When monoclinic VTi3Mg2S8 [#8] is calculated with DFT (r2SCAN), the elastic constant (C11) is 125 GPa, the elastic constant (C12) is 61.4 GPa, the elastic constant (C13) is 53.7 GPa, the elastic constant (C22) is 133 GPa, the elastic constant (C23) is 56.8 GPa and the elastic constant (C33) is 135 GPa. When tetragonal Al3CuLa [#107] is calculated with DFT (r2SCAN), the width of hyperbolic range is 0.00 eV and the mean interband ε2 from 800 to 2500 nm is 37. We ran r2SCAN+U on tetragonal CrMg30CuO32 [#123] and found that its electron mass (in the ab plane) is 29 m_e. We ran r2SCAN+rVV10 on rhombohedral URb3Sb3Se8 [#166] and found that its energy of formation is -0.9 eV/atom. When orthorhombic Sc2BaTe4 [#63] is calculated with r2SCAN+rVV10, the mean Bader basin volume (Ba) is 27.6 Å³, the mean Bader basin volume (Sc) is 12.1 Å³ and the mean Bader basin volume (Te) is 42.9 Å³. We ran DFT (r2SCAN) on rhombohedral Ir2NiV [#166] and found that its net moment is 0.1 μB/atom. We ran DFT (r2SCAN) on rhombohedral NiRaH6 [#166] and found that its distance to the next valence band is 0.20 eV. We ran hybrid DFT (HSE06) on NaCuCrCl6 [C2] and found that its theoretical least direct gap is 2.70 eV. When tetragonal BeCu2SiS4 [#121] is calculated with r2SCAN shifted to the HSE06 gap, the onset of direct absorption at 1 per μm is 2.91 eV, the theoretical onset above band gap is 0.20 eV, the onset of direct absorption at 10 per μm is 4.00 eV, the direct absorption at 589 nm is 0.00 per μm and the efficiency of an ideal solar cell 0.5 μm thick by direct absorption is 5.1 %. When rhombohedral PuSrCl6 [#148] is calculated with r2SCAN+rVV10, the nearest neighbours (Pu–Cl) is 2.60 Å and the nearest neighbours (Sr–Cl) is 2.90 Å. We ran DFT (r2SCAN) on monoclinic Mg2Tl3SbS6 [#12] and found that its distance to the next valence band is 0.84 eV. When orthorhombic Bi5Au6 [#65] is calculated with DFT (r2SCAN), the states at the Fermi level is 0.40 per eV per atom. When orthorhombic CuLaBaTe3 [#62] is calculated with r2SCAN + SOC, the r2SCAN gap with the coupling is 0.85 eV. When PtCu2Sn4 [R-3m] is calculated with DFT (r2SCAN), the electrons per atom (filled shells, Sn 5p) is 2.6 and the band centre from the Fermi level (filled shells, Sn 5p) is -3.64 eV. When monoclinic MnMgF4 [#15] is calculated with r2SCAN+U, the elastic constant (C46) is -4.3 GPa. When monoclinic MnZn4O5 [#8] is calculated with hybrid DFT (HSE06), the theoretical band gap is 1.9 eV.